DFT-HSE06 predicts that YCoRhB<sub>2</sub>C [I-4m2, tetragonal] (remark: doubtful: it includes the strain energy of another functional's geometry) has an energy of mixing from YRh2B2C and YCo2B2C in the I4/mmm structure of 4.264 meV/atom. r2SCAN+rVV10 gives Sc6TaO12 [R-3] a density of states within about 0.4 eV of the Fermi level of 0.578 states/eV per atom. r2SCAN+rVV10 gives Mg<sub>Ag</sub> in Co<sub>2</sub>AgCu<sub>2</sub> [R-3m, rhombohedral] (on 1 of 7 sublattice sites) a density of states within about 0.4 eV of the Fermi level of 0.544 states/eV per atom, a spin polarisation near the Fermi level of -50.42 % and a largest spin moment on one atom of 1.953 μB. DFT-PBEsol gives Ge substituting for B in Li2BF5 [Fddd] (1 in 4) (remark: doubtful: two programs disagree under PBEsol) a largest spin moment on one atom of 0.132 μB. DFT-r2SCAN predicts that Ni<sub>3</sub>Te<sub>2</sub>Se<sub>4</sub>(110) [C2/m, monoclinic] (film thickness 10.8 Å) has a work function of 5.31 eV. DFT-PBEsol predicts that SrNi<sub>2</sub>Ge [R-3m, rhombohedral] has a formation energy of -0.43 eV per atom. DFT-HSE06 gives Ag<sub>8</sub>Ga(100) [I4/mmm, tetragonal] (film thickness 8.5 Å) a work function of 4.14 eV. PET-MAD-S 1.6+D3(BJ) (machine-learned potential) predicts that TiSi<sub>2</sub>C<sub>3</sub>(11-20) [P3m1, trigonal] (film thickness 9.4 Å) has a surface energy of 2.63 J/m². HISS+SOC gives BaGaSnH(11-20) [P3m1, trigonal] (film thickness 11.3 Å) an ionization energy of 4.02 eV. HSE12s gives neutral V<sub>Zr</sub> (site 2 of 3) in Zr<sub>5</sub>TiN<sub>6</sub> [C2/m, monoclinic] (36-atom supercell) a density of states within about 0.4 eV of the Fermi level of 0.270 states/eV per atom. HISS gives a (100) film of CaNi<sub>2</sub>Ga<sub>2</sub> (around 8 angstroms thick, outermost calcium swapped out for strontium) a density of states within about 0.2 eV of the Fermi level of 0.443 states/eV per atom. r2SCAN+rVV10 gives W<sub>2</sub>Ru<sub>2</sub>Cu<sub>3</sub>Ni [Fmmm, orthorhombic] a formation energy of 0.23 eV per atom.